Task: estimate the LC-ωPBE-D3(BJ)/SMD//B3LYP-D4 result for Ge–Ge bond rupture on H₂O attack in aqueous medium (germanium represented by the cluster Ge(GeH3)(OH)F–GeH3) (associative pathway in pure water, 3 extra explicit H2O) (remark: this method missed its lab check; in ωB97M-V/SMD it lies below a neighboring minimum, so is no barrier from that side).
Answer: ΔG_TS1 vs. isolated reactants (Ge–O bond making plus 2 H transfers, T = 25 °C) 64.1 kJ/mol and ΔG(separated reactants → H-transfer TS3) at 25 °C 136.5 kJ/mol

Task: estimate the RPBE on r2SCAN geometries result for a Zr interstitial defect (Zr_i) in Ta4N5 in I4/m, tetragonal (remark: not checked against measurements; it pushes an atom of Ta off its site).
Answer: heat of solution of Zr from bulk zirconium -0.38 eV

Q: What does r2SCAN+rVV10 on r2SCAN geometries give for the recoil ejection of H from the surface of fluorinated monoclinic HfO2(001), with 7.6 bridging F per nm², then modified (added HF: 0.9 per nm²) (primary knock-on atom H, 0.04 Å deeper than the outermost atom, 1 H–O bond to the slab, directed along the normal toward vacuum, 1.06 nm² cell, 0 K) (remark: not checked against measurements)?
A: The unrelaxed removal energy of neutral H (all atoms fixed) is 5.44 eV.

Task: estimate the DFT (r2SCAN) result for Ta substituting for Zr (Ta_Zr) in lead zirconate (PbZrO3) in Pbam, orthorhombic (remark: this charge state isn't settled).
Answer: Bader charge of the Ta atom in charge state +1 3.02 e and Bader charge of the Ta atom in charge state -4 2.68 e

Task: estimate the DD-PBE0 on HSE06 geometries result for a defect pair of antisite N on the O sublattice and antisite N on the O sublattice (N_O–N_O) in sinoite (disilicon dinitride oxide) (charge -1, spin 1/2, about Cs symmetry, nucleus: Si with 4 N at 1.70 to 1.73 Å, 1.7 Å from the atom with the most spin, mean of 2 alike) (remark: this charge is never the stable one).
Answer: net unpaired spin inside the atomic Voronoi polyhedron 0.002 electrons

Task: estimate the DFT-LDA result for wz-Al0.75Sc0.25N containing compensating V_cation (2.08% of cation sites) and V_N (2.08% of N sites) (0 GPa, one Al35Sc12N47 quasirandom supercell, lowest of the unconstrained ferroelectric switching paths found, 48 formula units) (remark: not checked against measurements).
Answer: ferroelectric switching barrier 53.6 meV per formula unit

Q: What does harmonic transition-state theory on RPBE//rev-vdW-DF2 give for Al(C2H5)3Cl(a) → Al(C2H5)2Cl(a) + C2H5(a), RuAl(110), Al/Ru termination?
A: The log10 of the reverse rate constant in s⁻¹ at 300 °C, per site at unit coverages is 2.5.

Q: What does r2SCAN+rVV10 on rescaled r2SCAN geometries give for N migration by the interstitial mechanism in Ni2Al3 in P-3m1 (remark: not checked against measurements; the lowest interstitial has a host atom off its site, which may take a high barrier to reach; in the undisturbed crystal it would dissolve less, bind to vacancies more strongly and perhaps move faster; one hop wasn't confirmed by a DFT saddle, so a barrier may be higher; reaching this path from the most stable site may cost more)?
A: The migration barrier for 3D diffusion without ZPE correction is 2.09 eV and the activation energy for three-dimensional migration including r2SCAN zero-point energy is 2.08 eV.

Q: What does DD-r2SCAN give for O on As's site next to a vacancy of As in zinc-blende GaAs in F-43m (net spin 1 μB at charge -1 and 0 μB at charge -2, in a metastable form at charge -1) (remark: one charge is never the lowest (negative U); the same atoms are lower as another defect)?
A: The double acceptor level (-1/-2) above Ev is 1.07 eV and the double acceptor level (-1/-2) below Ec is 0.28 eV.

Q: What does PBEsol on r2SCAN+rVV10 geometries give for a Pca2_1 ZrO2 (010) slab in vacuum (6 cation layers) (polar axis c, 2×1 cell, bare, 1 Si for Zr per 54 Å² cell, dopants in the outermost cation layer) (remark: not checked against measurements)?
A: The Si dopant formation energy with α-cristobalite as the source and m-ZrO2 as the sink is -0.173 eV per Si and the E_vac offset change vs. undoped film (dopant-side face − far face) is -0.10 eV.

Q: What does RPBE//rev-vdW-DF2 give for W(CH3)6(g) + 6 H2O(g) → W(s) + 6 CO(g) + 15 H2(g) (remark: this method missed its lab check, putting depositions too far uphill)?
A: The electronic energy of reaction is 8.50 eV, the Gibbs free energy of reaction at 200 °C and 1 bar partial pressure of each gas is -2.69 eV, the Gibbs free energy of reaction at 300 °C and 1 bar partial pressure of each gas is -4.42 eV and the Gibbs free energy of reaction at 400 °C and 1 bar partial pressure of each gas is -6.17 eV.

Q: What does HISS give for F on O's site in amorphous InGaZnO4 (cooled at 270 K/ps) (at an O site originally bonded to Zn at 1.87 Å, Zn at 1.98 Å, In at 2.08 Å, In at 2.22 Å) (remark: a learned potential made the glass; not checked against measurements; one site in one model)?
A: The Fermi level, counted upwards from the conduction band minimum, at which the ion takes two electrons and parts into a neutral O vacancy and a distant ion (charge +1) is 0.50 eV.

Task: estimate the r2SCAN+rVV10 result for the ligand transfer F* + B(CH3)3 → CH3* + BF(CH3)2, which hands CH3 to a top Hf atom (originally bonded to 6 F) on amorphous-phase HfF4 (A = 1.39 nm² per surface cell) (remark: not checked against measurements; one site of one small amorphous model).
Answer: adsorption energy of the reactant in the initial state, negative when bound -0.44 eV, net reaction energy including product desorption, relative to the separated reactants 0.76 eV, ΔE_rxn (separated reactants → adsorbed products, before desorption) 0.02 eV and desorption energy of the product molecule 0.75 eV

Q: What does rev-vdW-DF2 on r2SCAN+rVV10 geometries give for the reaction Na-O + H2 → Na-H + H-O of one molecule with one Na-O bond in amorphous phase of Na2Si2O5 (at one 2.34 Å bond picked for a low transition state and for a low product, with the attacked Na bonded to 4 O, and the leaving O to 1 Si and 3 Na at angles of 101°, 104° and 135° to the bond) (remark: not checked against measurements; a learned potential made the glass; the search is unsure in glasses with a metal)?
A: The reactant complex energy with respect to the isolated molecule and the empty glass is -0.09 eV.

Task: estimate the ωB97M-V//ωB97X-D3(BJ) result for the gas-phase dissociation BCpMe2⁻ → BCpMe⁻ + CH3 (remark: not checked against measurements).
Answer: 0 K dissociation energy 3.01 eV

Q: What does rev-vdW-DF2//r2SCAN+rVV10 give for the etch step (*O)SiF3 + HCl(g) + NH3(g) → *OH + NH3(g) + SiClF3(g) (HCl breaking the last Si-O back bond, with NH3 as the proton's relay; once the site has reacted with 1 HF) on α-quartz SiO2(0001) with 9.7 geminal silanols per nm² (1.44 nm² cell) (remark: r2SCAN+rVV10 missed its lab check on barriers; a barrierless path may exist; a higher saddle may lie on the way; the saddle covers only a later part of the step; the saddle covers only part of the step)?
A: The transition-state energy relative to the adsorbed products is 0.54 eV.